DFT results

8-layer WS₂ nanosheet with atomic planes ordered AbA BcB CaC AbA BcB CaC AbA BcB from bottom to top, anion positions in capital letters, lowest atomic plane first by r²SCAN+rVV10 (remark: not checked against measurements) -> valence band maximum relative to the vacuum above (at Γ) -5.409 eV, share of the valence band maximum on layer 1 from the bottom 0.00 %, share of the valence band maximum on layer 2 from the bottom 0.00 %, share of the valence band maximum on layer 3 from the bottom 0.00 %, share of the valence band maximum on layer 4 from the bottom 2 %, share of the valence band maximum on layer 5 from the bottom 12 %
amorphous In-Zn mixed oxide with a molar In-to-Zn ratio of 1:3, O atom (bonded to 1 In and 3 Zn; 3.40 Å from the defect) at an O vacancy holding one H (charge +1; as H on metal; the missing O was bonded to 2 In and 1 Zn; nearest metals Zn at 1.8 Å, In at 2.1 Å, Zn at 2.7 Å, In at 2.7 Å and Zn at 2.9 Å) by HSE06 on r²SCAN geometries (remark: such values missed their lab check; a learned potential made the glass; includes a lasting rearrangement of the glass) -> quadrupole coupling C_Q of ¹⁷O 3.30 MHz
amorphous indium gallium zinc oxide with an atomic ratio of In:Ga:Zn = 1:1:2, O atom (bonded to 1 In, 1 Ga and 1 Zn at 1.81 to 2.13 Å), undefected host, quenched structure no. 2 by r²SCAN with semicore states (remark: such values missed their lab check; a learned potential made the glass) -> quadrupole coupling C_Q of ¹⁷O 4.07 MHz
Pt on W's site in amorphous WN, mean over sites by PBEsol on r²SCAN geometries (remark: not checked against measurements; a learned potential made the glass; some hops differ from the host atom's; some hops don't start from their lowest state; sites were chosen for an easy hop of the host's atom) -> binding energy to a neighbouring W vacancy (positive if they attract) -0.02 eV
loss of one H atom from adsorbed CH₃C(CH)CHC(CH₃)CH₂O to the Ru(101̄1) surface, leaving CH₃C(C)CHC(CH₃)CH₂O* and H* by harmonic transition-state theory on r²SCAN+rVV10//rev-vdW-DF2 (remark: the same calculation in rev-vdW-DF2 missed its lab check on barriers) -> log10 of the forward rate constant in s⁻¹ (200 °C) 9.8, log10 of the forward rate constant in s⁻¹ (300 °C) 10.4, log10 of the forward rate constant in s⁻¹ (400 °C) 10.8, log10 of the backward rate constant in s⁻¹ (300 °C, per site at unit coverages) 4.7
rutile germania (space group P4₂/mnm, No. 136), As_{Ge}-Hᵢ complex, charge 0, atom: O with 1 H at 0.98 Å, 2 Ge at 1.92 Å, 1 As at 2.31 Å and 1 O at 2.44 Å, 1.0 Å from the defect by PBEsol ΔSCF on r²SCAN geometries (remark: such values missed their lab check) -> core-level O 1s binding-energy shift (relative to the perfect crystal) 1.03 eV
clean TiN (100) facet, tricarbonyl(2,3-dimethylbutadiene)ruthenium adsorbed on a full inhibitor layer of trimethoxy(propyl)silane (bound by Si(nPr)(OMe)3 → SiC5H13O2* + CH3O*; 1.7 per nm²), 1.78 nm² surface unit cell, gas-phase pressure of 10 Pa by transition-state theory on optB88-vdW//r²SCAN+rVV10 (remark: not checked against measurements; its electronic state is in doubt; with estimated vibrations) -> log10 of the equilibrium fractional coverage by the intact molecule, ignoring reactions (250 °C) -8.4
aqueous oxidation of the Si-Si bond of Si(OH)3-SiH3 (a cluster model of silicon) by H2O2 with H3O⁺, 3 extra waters included explicitly, relative to the preassociated etchant at 1 M, multistep oxidation path by r²SCAN-D4/SMD//B3LYP-D4 (remark: this method missed its lab check) -> Gibbs energy of the reactant complex relative to the separated reactants (25 °C) 9.2 kJ/mol, Gibbs energy of the first transition state relative to the separated reactants (Si-O forms and 2 H transfers, 25 °C) 60.9 kJ/mol, Gibbs energy of the intermediate relative to the separated reactants (adduct, 25 °C) 50.8 kJ/mol, Gibbs energy of the second transition state relative to the separated reactants (Si-O forms, Si-Si breaks, O-O breaks and 2 H transfers, 25 °C) 48.0 kJ/mol, Gibbs energy of the product complex relative to the separated reactants (25 °C) -538.5 kJ/mol
the gas-phase dissociative ionization e⁻ + IBr → I + Br⁺ + 2 e⁻ by r²SCAN-D4//ωB97X-D3(BJ) (remark: not checked against measurements) -> thermochemical threshold energy at 0 K 13.60 eV
sapphire (aluminum oxide), Ga_{Al} center, overall spin moment 1 μB when the defect charge is +1, 0 μB when it is 0 by HSE06 hybrid DFT (remark: such energies were too low in their lab check) -> vertical emission energy if radiative (electron capture at charge +1) 6.33 eV, vertical photoionization energy (hole release from charge +1) 1.78 eV
Ag (space group Fm-3m), Cr on Ag's site by r²SCAN + defect scattering theory (remark: the functionals differ widely) -> residual resistivity in the dilute limit 1.43 μΩ cm per at.%
ScAg2 (space group I4/mmm), r2SCAN structure by HSE06 + Boltzmann transport with a constant relaxation time (remark: the same calculation in r2SCAN missed its lab check on Hall coefficients for a constant mean free path; the mean Hall coefficient's sign depends on the scattering that is assumed) -> ordinary weak-field Hall coefficient at 295 K (negative if electron-like) (field along a) -3.75 ×10⁻¹⁰ m³/C, ordinary weak-field Hall coefficient at 295 K (negative if electron-like) (field along c) 1.24 ×10⁻¹⁰ m³/C, ordinary weak-field Hall coefficient at 295 K (negative if electron-like) (averaged over directions) -2.09 ×10⁻¹⁰ m³/C
the aqueous half-reaction [AuCl2(H2O)2]⁺ + 2 e⁻ ⇌ [AuCl2]⁻ + 2 H2O by PBE0-D3(BJ)/SMD//B3LYP-D4 with 12 explicit outer waters (remark: the method's mean absolute error on like measurements is 0.19 V) -> standard reduction potential vs SHE 1.41 V
gaseous RuO3⁻, doublet, anion of: ruthenium trioxide by r²SCAN-D4//ωB97X-D3(BJ) -> electronic energy of the quartet relative to the doublet 0.41 eV
clean (110)-oriented NiAl surface, surface Ni atom (bonded to 6 Al and 4 Ni, and to Cl of the adsorbate; 0.2 Å below the adsorbate-free surface's top heavy atom; one of 2 alike) beside reacted Cl2 (split into 2 × Cl (on Al and Ni)), adsorbate coverage of 1.08 per nm² by PBEsol ΔSCF on r²SCAN+rVV10 geometries (remark: its lab check passed, but had no case like this; other products may be lower) -> core-level Ni 2p3/2 binding energy (from the Fermi level, calibrated to one measured line) 852.48 eV, core-level Ni 2p3/2 binding-energy shift (relative to the substrate's own line) -0.39 eV
SiI₂_ads on copper (111) by RPBE//rev-vdW-DF2 (remark: the same calculation in rev-vdW-DF2 missed its lab check; some starts fell apart, so it may be short-lived) -> adsorption energy (negative if bound) -1.32 eV, formation energy (against HI(g), SiH4(g) and H2(g)) -1.35 eV
CHCCH_ads on rhodium (111) by RPBE//rev-vdW-DF2 (remark: the same calculation in rev-vdW-DF2 missed its lab check) -> formation energy (against CH4(g) and H2(g)) 4.18 eV
amorphous InGaZnO4 of low density (5.53 g/cm³), Ga atom (with a share of the trapped electrons; neighbours O at 1.87, 1.92 and 1.93 Å; nearest metal Zn at 2.34 Å; 3.14 Å from the defect) at interstitial H (charge -1; as a hydroxyl; nearest metals In at 2.5 Å, Ga at 2.6 Å, In at 2.8 Å, In at 2.8 Å and Zn at 2.9 Å) by r2SCAN meta-GGA (remark: such values missed their lab check; a learned potential made the glass; it may ionize in a larger cell; metals trap two of the electrons, and in HSE06 such forms are almost never as stable as charge +1) -> quadrupole coupling C_Q of ⁷¹Ga 25.8 MHz, field-gradient asymmetry η 0.63
gas-phase reaction Sc(NiPr2)3 → ScH(NiPr2)2 + iPrN=CMe2 by PBE0-D3(BJ) (remark: not checked against measurements; the saddle lies below the separated products) -> activation enthalpy at 298 K (one step) 92.2 kJ/mol, activation entropy at 298 K and 1 bar (one step) 0 J/(mol K)
a-Si₃N₄ with 4.3 NH₂/nm² and 4.3 NH/nm², surface N atom (bonded to 3 Si, and to Hf of the adsorbate; 1.5 Å below the adsorbate-free surface's top heavy atom) beside intact adsorbed HfCl4, adsorbate coverage of 0.86 per nm² by r²SCAN+rVV10 (remark: one small patch, and a learned potential made the glass; the surface is metastable, as it has a lower form) -> shortest bond length N-Si 1.79 Å, longest bond length N-Si 1.85 Å, bond length N-Hf (to the adsorbate) 2.32 Å
wurtzite AlN (space group P63mc), interstitial H, net spin 0 μB at charge +1 and 1 μB at charge 0, in a metastable form at charge +1 by HISS (remark: one charge is never the lowest (negative U); one vibration describes it poorly; such values missed their lab check) -> Huang Rhys factor (charge +1, from the geometry of charge 0) 18, effective phonon energy (charge +1, along the +1/0 configuration coordinate) 238 meV, effective phonon energy (charge 0, along the +1/0 configuration coordinate) 73 meV
3C-silicon carbide (space group F4̄3m, No. 216), V_{Si} center, 3C polytype, charge +1, spin 1/2, about C2v symmetry, nucleus: C with 3 Si at 1.84 to 1.85 Å, with the most spin, mean of 2 alike by PBEsol on HSE06 geometries (remark: a lower, rearranged state exists; the state is in doubt; may be spin-contaminated) -> isotropic ¹³C hyperfine coupling a 72.8 MHz, axial ¹³C hyperfine coupling b (A∥ = a + 2b) 40.7 MHz, net spin on the atom (in its Voronoi cell) 0.473 electrons
α-cristobalite SiO₂(101) surface with a single-silanol density of 4.9 nm⁻², reaction O-Hf(MeCp)2(OMe)* + H2O + H2O → O-Hf(MeCp)2(OH)* + MeOH + H2O (co-reactant's ligand exchange; following O-H* + Hf(MeCp)2Me(OMe) → O-Hf(MeCp)2(OMe)* + CH4; the grafted Hf is bonded to one O of the surface), 1.63 nm² supercell by RPBE//r²SCAN+rVV10 (remark: r2SCAN+rVV10 missed its lab check on barriers; a higher saddle may lie on the way) -> activation barrier (from the adsorbed state) 0.98 eV, transition-state energy (relative to the separated reactants) 0.45 eV, reverse barrier (from the adsorbed products) 0.27 eV, overall barrier (largest rise from any state to a later one, desorption included) 0.98 eV
gas-phase reaction SiMe3(SiH3) → SiMe2(SiH3) + Me by a collision-limit estimate on CCSD(T)//PBE0-D3(BJ) (remark: not checked against measurements) -> log10 of an upper bound on the high-pressure rate constant in s⁻¹ (200 °C) -21.4, log10 of an upper bound on the high-pressure rate constant in s⁻¹ (300 °C) -14.4, log10 of an upper bound on the high-pressure rate constant in s⁻¹ (400 °C) -9.4
the aqueous cleavage of the Si-O bond of SiF3-OAs(OH)2 (a cluster model of arsenic-doped oxide) by HF2⁻, 3 further explicit waters, etchant at 1 mol/L, an alternative to the lowest path found, associative path by PBE0-D3(BJ)/SMD//B3LYP-D4 (remark: this method missed its lab check) -> Gibbs energy barrier at 25 °C (largest rise from the reactants or any minimum reached first) 31.9 kJ/mol
monoclinic hafnia (space group P2₁/c, No. 14), Ruᵢ center, charge -1, spin 1/2, about C1 symmetry, nucleus: Hf with 7 O at 2.06 to 2.32 Å and 1 Ru at 2.68 Å, 2.68 Å from the atom with the most spin by PBEsol on HSE06 geometries (remark: hardly checked against measurements for such a metal; this charge is never the stable one; the isotropic part lacks core polarization) -> isotropic ¹⁷⁷Hf hyperfine coupling a 9.07 MHz, axial ¹⁷⁷Hf hyperfine coupling b (A∥ = a + 2b) 1.63 MHz
bare wurtzite ZnO(10-10), reaction Zn* + HCOOH(g) → Zn(HCOO)* + H* (on O) at a top Zn atom (originally bonded to 3 O), 1.34 nm² cell by rev-vdW-DF2//r²SCAN+rVV10 (remark: not checked against measurements) -> reaction energy of the ligand's uptake -2.09 eV
antiferrodistortive STO, V_{O} center, charge +2, on the O site with 2 Ti at 1.96 Å and 4 Sr at 2.76 Å, atom: Ti with 5 O at 1.78 to 1.94 Å, 2.1 Å from the defect by PBEsol ΔSCF on r²SCAN geometries (remark: such values missed their lab check, which had only other elements) -> core-level Ti 2p binding-energy shift (relative to the perfect crystal) -0.22 eV
Os₂Al₃ (space group I4/mmm, No. 139), Os–Al vacancy pair by r2SCAN meta-GGA (remark: not checked against measurements; a lower path may exist; uses lower magnetic states in which it wasn't relaxed; an unusually small prefactor, for which the harmonic approximation is untested) -> Vineyard attempt frequency (along c) 0.048 THz
amorphous ZrO₂ sandwiched between TiN(001) electrodes, Zr atom (bonded to 7 O at 2.00 to 2.48 Å; 3.0 Å into the amorphous ZrO2 from the electrode's outer plane) in a stack by r2SCAN meta-GGA (remark: one small model of the interface; the stack has a lower, rebuilt form) -> Bader charge of Zr (ground state) 2.66 e, gain of electrons on the atom with a core hole (in the bands within about 1 eV of the Fermi level) 0.77
platinum (space group Fm3̄m, No. 225), (775) surface plane, unreconstructed (111) vicinal by RPBE on rescaled PBEsol geometries (remark: not checked against measurements) -> surface energy 1.3 J/m2; vs experimental value: Pt (Fm-3m): mean surface energy = 2.28 J/m² (at the melting point)
CH₂CCHC(CH₂)OH_ads on molybdenum (111) by r²SCAN+rVV10//rev-vdW-DF2 (remark: the same calculation in rev-vdW-DF2 missed its lab check) -> adsorption energy (negative if bound) -4.40 eV, formation energy (against CH4(g), H2O(g) and H2(g)) 4.22 eV